Computed values

We ran r²SCAN on the (1 1 3) surface plane of Pd5PtSi (palladium platinum silicide) (space group P4/mmm, No. 123) and found that its surface formation energy is 1.69 J/m^2.
When Zr5ZnSb2 (zirconium zinc antimonide) (space group I4/mcm, No. 140) is calculated with r²SCAN, the net magnetic moment μ is 0.00 Bohr magnetons per atom.